Computed values

Co at the Σ3 (111)[1-10] symmetric tilt grain boundary (coherent twin) in fcc Cu, substituting for Cu, 1.51 solute atoms per nm²; r2SCAN meta-GGA (remark: the solute's site lies off the boundary plane); closest Co-Cu approach: 2.53 Å; Q_Bader of solute Co: 0.19 e; additional expansion perpendicular to the boundary plane vs. the clean boundary: 0.00 Å; Co dopant magnetic moment: 1.84 μ_B